First-principles data

Calculations on La2AuCu intermetallic in Fm-3m, no. 225 with HSE06 yield an E_f of -0.5 eV per atom.